CuAl3Sb2Te2 (space group P-4m2)
functional: a thermal average over PBEsol's bands (fitted to HSE06's, with spin-orbit coupling)
conductivity effective mass of holes from the HSE06 band structure: 0.489 m0

chalcopyrite As2GeMg
functional: a thermal average over PBEsol's bands (fitted to HSE06's, with spin-orbit coupling)
conductivity effective mass of holes from the HSE06 band structure: 0.363 m0

half-Heusler AuScSn
functional: a thermal average over PBEsol's bands (fitted to HSE06's, with spin-orbit coupling)
conductivity effective mass of holes from the HSE06 band structure: 0.468 m0

cubic CaF6Hf
functional: a thermal average over PBEsol's bands (fitted to HSE06's, with spin-orbit coupling)
conductivity effective mass of holes from the HSE06 band structure: 5.806 m0

Al2Mg2SSe4 (space group #164)
functional: a thermal average over PBEsol's bands (fitted to HSE06's, with spin-orbit coupling)
conductivity effective mass of holes from the HSE06 band structure: 0.874 m0

CsErS2 (space group #166)
functional: a thermal average over PBEsol's bands (fitted to HSE06's)
conductivity effective mass of holes from the HSE06 band structure: 0.900 m0

AgO2Sc (space group #194)
functional: a thermal average over PBEsol's bands (fitted to HSE06's)
conductivity effective mass of holes from the HSE06 band structure: 2.201 m0

InS (space group #194)
functional: a thermal average over PBEsol's bands (fitted to HSE06's)
conductivity effective mass of holes from the HSE06 band structure: 0.479 m0

BeHgSe2 (space group #122)
functional: a thermal average over PBEsol's bands (fitted to HSE06's, with spin-orbit coupling)
conductivity effective mass of holes from the HSE06 band structure: 0.693 m0

osarsite (AsOsS)
functional: a thermal average over PBEsol's bands (fitted to HSE06's, with spin-orbit coupling)
conductivity effective mass of holes from the HSE06 band structure: 1.258 m0

zinc-blende AsGa
functional: a thermal average over PBEsol's bands (fitted to HSE06's, with spin-orbit coupling)
conductivity effective mass of holes from the HSE06 band structure: 0.394 m0

Al5As3Se3 (space group #8), carriers: holes
functional: a thermal average over PBEsol's bands (fitted to HSE06's, with spin-orbit coupling)
conductivity effective mass of holes from the HSE06 band structure: 0.946 m0

Cd2S4Si (space group #121)
functional: a thermal average over PBEsol's bands (fitted to HSE06's, with spin-orbit coupling)
conductivity effective mass of holes from the HSE06 band structure: 0.894 m0

orthorhombic BeN2Si
functional: a thermal average over PBEsol's bands (fitted to HSE06's)
conductivity effective mass of holes from the HSE06 band structure: 1.587 m0

CsBaBr3 (space group R3c)
functional: a thermal average over PBEsol's bands (fitted to HSE06's, with spin-orbit coupling)
conductivity effective mass of holes from the HSE06 band structure: 6.003 m0

BaHfN2 (space group #129)
functional: a thermal average over PBEsol's bands (fitted to HSE06's, with spin-orbit coupling)
conductivity effective mass of holes from the HSE06 band structure: 0.663 m0

chalcopyrite As2BeSi (space group #122)
functional: a thermal average over PBEsol's bands (fitted to HSE06's, with spin-orbit coupling)
conductivity effective mass of holes from the HSE06 band structure: 0.403 m0

O3SbTl (space group #148)
functional: a thermal average over PBEsol's bands (fitted to HSE06's)
conductivity effective mass of holes from the HSE06 band structure: 0.891 m0

ordered In1.5Al0.5O3 (space group #148)
functional: a thermal average over PBEsol's bands (fitted to HSE06's)
conductivity effective mass of holes from the HSE06 band structure: 3.905 m0

CuN2P (space group #122)
functional: a thermal average over PBEsol's bands (fitted to HSE06's, with spin-orbit coupling)
conductivity effective mass of holes from the HSE06 band structure: 2.926 m0

2H-S2Sn
functional: a thermal average over PBEsol's bands (fitted to HSE06's)
conductivity effective mass of holes from the HSE06 band structure: 0.873 m0

CdBeS2 (space group Pna21)
functional: a thermal average over PBEsol's bands (fitted to HSE06's, with spin-orbit coupling)
conductivity effective mass of holes from the HSE06 band structure: 1.055 m0

Cs3Ag3As2 (space group R-3m)
functional: a thermal average over PBEsol's bands (fitted to HSE06's, with spin-orbit coupling)
conductivity effective mass of holes from the HSE06 band structure: 1.259 m0

ordered CdSe0.5S0.5 (space group #156)
functional: a thermal average over PBEsol's bands (fitted to HSE06's, with spin-orbit coupling)
conductivity effective mass of holes from the HSE06 band structure: 0.706 m0